{"formula": "low-density amorphous structure of InGaZnO4 at 5.24 grams per cubic centimetre", "case": "O atom (neighbours Ga at 1.85 Å (which has 4 O), Zn at 1.98 Å (4 O), Zn at 2.00 Å (4 O), Zn at 2.29 Å (4 O); 2.15 Å from the defect) at an O vacancy (charge +2; the missing O was bonded to 1 Ga and 2 Zn; nearest metals Zn at 1.9 Å, Zn at 2.0 Å, Ga at 2.2 Å, Zn at 3.3 Å and Ga at 3.5 Å)", "xc": "HSE06 on r2SCAN geometries", "remark": "such values missed their lab check; a learned potential made the glass", "¹⁷O QCC (C_Q) [MHz]": -3.40, "EFG asymmetry parameter η": 0.62}
{"formula": "gaseous SiH(NHtBu)2", "case": "name: bis(tert-butylamido)hydridosilicon", "xc": "ωB97M-V//ωB97X-D3(BJ)", "proportion of Si 3p character in the vertically ionised molecular orbital [%]": 50, "proportion of N 2p character in the vertically ionised molecular orbital [%]": 22, "proportion of Si 3s character in the vertically ionised molecular orbital [%]": 13, "proportion of H 1s character in the vertically ionised molecular orbital [%]": 6, "proportion of C 2p character in the vertically ionised molecular orbital [%]": 4, "hole-orbital RMS radius (vertical ionisation) [Å]": 1.8}